Simulation summary

InGa3P2Sb2 in Pm, monoclinic was studied in r²SCAN+SOC, where its density of states within about 0.2 eV of the Fermi level equals 0.022 states/eV per atom.

Si2CGe in P3m1, trigonal (under biaxial strain of +0.8% in the (0001) plane) was studied in vdW-DF3-opt1, where its volume equals 15 Å³/atom.

LaO2 in C2/m, monoclinic was studied in PET-OMat-S (machine-learned potential), where its volume equals 16 Å³/atom.

Cu2SiSe2Te in Imm2, orthorhombic was studied in PBEsol, where its lowest optical phonon at the zone centre (negative if imaginary) equals 52.47 cm⁻¹.

gold in Fm-3m, cubic (biaxially strained by +3% in the (111) plane, cell otherwise fixed) was studied in r2SCAN, where its resistivity times mean free path, ρλ (in the basal plane) equals 8.859 10⁻¹⁶ Ω m², its resistivity times mean free path, ρλ (along c) equals 8.767 10⁻¹⁶ Ω m², its energy relative to the unstrained cell equals 25.88 meV/atom and its mean in-plane stress, positive in tension equals 7.334 GPa.

Within HSE06, α-magnesium sesquicarbide is found to have a calculated band gap of 2.5 eV.

LaAu4Zn in F-43m, cubic was studied in N12, where its volume equals 20 Å³/atom.

CsLiGeF6 in P312, trigonal (under biaxial strain of +3% in the (0001) plane) was studied in r2SCAN, where its volume equals 17 Å³/atom.

RbCaH2F in P4/mmm, tetragonal was studied in N12, where its volume equals 18 Å³/atom.

Within TPSS, CaLaAg2 in Fm-3m, cubic is found to have a formation energy of -0.3 eV/atom.

GeVTe3 in R-3, rhombohedral was studied in r2SCAN, where its largest spin moment on one atom equals 2.097 μB.

beta-zirconium molybdate (-2.4% uniaxial deformation along [010]) was studied in r2SCAN (remark: without LO-TO splitting), where its highest zone-center phonon frequency equals 1021 cm-1.